Q: What does PBEsol give for layered Sr-doped Pca2₁ HfO2, Sr on 6.25% of cation sites filling adjacent cation planes ⊥ b in turn, with compensating vacancies on 3.12% of O sites (stress-free, Hf30Sr2O62 cell, uniform polarization reversal through the tetragonal structure) (remark: not checked against measurements; the tetragonal structure is no minimum here, so the path may pass by others)?
A: The ΔEsw (switching barrier) is 91.8 meV per formula unit, the energy difference between the reversed and initial states at fixed dopant positions is 39.8 meV per formula unit and the Ps along c (ΔP/2) is 44.4 μC/cm2.

Task: estimate the r2SCAN result for ZrO2:(Lu,Ta) in the polar Pca2₁ phase, on 3.12% and 3.12% of cation sites respectively (stress-free, one quasi-random Zr30LuTaO64 cell, uniform polarization reversal through the tetragonal structure) (remark: not checked against measurements).
Answer: ΔEsw (switching barrier) 39.5 meV per formula unit, energy difference between the reversed and initial states at fixed dopant positions -1.3 meV per formula unit and Ps along c (ΔP/2) 51.5 μC/cm2

Task: estimate the r2SCAN+rVV10 result for wurtzite GaN alloyed with Mg and Ti at 8.33% and 8.33% of the cation sites, respectively (stress-free, one quasi-random Ga40Mg4Ti4N48 cell, uniform polarization reversal through the layered hexagonal structure) (remark: not checked against measurements).
Answer: ΔEsw (switching barrier) 350.9 meV per formula unit, energy difference between the reversed and initial states at fixed dopant positions 3.2 meV per formula unit and Ps along c (ΔP/2) 130.9 μC/cm2

Q: What does r2SCAN give for wurtzite Al0.83Sc0.17N with Gd on 8.33% of the cation sites (stress-free, one quasi-random Al36Sc8Gd4N48 cell, lowest unconstrained path found for polarization reversal in 48 formula units) (remark: not checked against measurements)?
A: The ΔEsw (switching barrier) is 60.7 meV per formula unit.

Q: What does r2SCAN give for ZrO2:(Lu,Ta) in the polar Pca2₁ phase, on 6.25% and 6.25% of cation sites respectively (stress-free, one quasi-random Zr28Lu2Ta2O64 cell, uniform polarization reversal through the tetragonal structure) (remark: not checked against measurements; probably an upper bound)?
A: The ΔEsw (switching barrier) is 40.9 meV per formula unit.

Q: What does r2SCAN+rVV10 give for wurtzite Al0.83Sc0.17N doped with 8.33% Ga on the cation sites (stress-free, one quasi-random Al36Sc8Ga4N48 cell, lowest unconstrained path found for polarization reversal in 48 formula units) (remark: not checked against measurements)?
A: The ΔEsw (switching barrier) is 78.3 meV per formula unit.

Task: estimate the r2SCAN+rVV10 result for polar o-HfO2 co-doped with cation-site Nb (12.5%) and anion-site N (6.25%) (stress-free, one quasi-random Hf28Nb4O60N4 cell, lowest unconstrained path found for polarization reversal in 32 formula units) (remark: not checked against measurements).
Answer: ΔEsw (switching barrier) 59.9 meV per formula unit

Task: estimate the PBEsol result for polar o-ZrO2 with 6.25% of the cations replaced by Y and 1.56% of the O sites left vacant as compensation ((111) film at +2% biaxial strain, one quasi-random Zr30Y2O63 cell, uniform polarization reversal with the polar and spacer layers swapping roles) (remark: not checked against measurements).
Answer: ΔEsw (switching barrier) 15.1 meV per formula unit, energy difference between the reversed and initial states at fixed dopant positions 9.6 meV per formula unit and Ps along c (ΔP/2) 41.0 μC/cm2

Q: What does LDA give for zirconium-doped HfO2 in the polar Pca2_1 phase, Zr on 25% of cation sites (stress-free, one quasi-random Hf24Zr8O64 cell, uniform polarization reversal with the polar and spacer layers swapping roles) (remark: not checked against measurements; another path to the same state is lower)?
A: The ΔEsw (switching barrier) is 139.3 meV per formula unit.

Task: estimate the r2SCAN+rVV10 result for wurtzite AlN doped with 33.3% Gd on the cation sites ((0001) film at +2% biaxial strain, one quasi-random Al32Gd16N48 cell, lowest unconstrained path found for polarization reversal in 48 formula units) (remark: not checked against measurements).
Answer: ΔEsw (switching barrier) 31.2 meV per formula unit

Q: What does HSE06 on r2SCAN+rVV10 geometries give for polar orthorhombic (Pca21) ZrO2 with Gd on 6.25% of the cation sites, Sc on 6.25% of the cation sites and compensating vacancies on 3.12% of the O sites (stress-free, one quasi-random Zr28Gd2Sc2O62 cell, uniform polarization reversal with oxygen crossing the cation planes, through Pbcm) (remark: not checked against measurements; a more distorted form of the stress-free polar phase is lower)?
A: The ΔEsw (switching barrier) is 164.6 meV per formula unit.

Q: What does LDA give for wurtzite ZnO with Mg on 16.7% of the cation sites ((0001) film at +3% biaxial strain, one quasi-random Zn40Mg8O48 cell, uniform polarization reversal through the layered hexagonal structure) (remark: not checked against measurements)?
A: The ΔEsw (switching barrier) is 94.7 meV per formula unit and the energy difference between the reversed and initial states at fixed dopant positions is -0.1 meV per formula unit.